Within DFT-PBEsol, CuInYMg (space group F-43m) is found to have a mean density of states in a window of roughly ±0.2 eV centred on EF of 0.350 states/eV per atom, an average Fermi velocity of 7.441 10⁵ m/s, a polycrystalline shear modulus in the Voigt-Reuss-Hill approximation of 27.99 GPa, an E_VRH of 73.86 GPa, a stiffness matrix element C11 of 89.95 GPa and a stiffness matrix element C12 of 57.24 GPa. Pt2CaP4 (space group I4/mmm) was studied in DFT-r2SCAN, where its atomic volume equals 18.8 Å3/atom.